Computed values

At the r2SCAN+rVV10 level, the (100) surface of Cs2AuF in Pnma shows a surface formation energy of 0.23 J/m^2.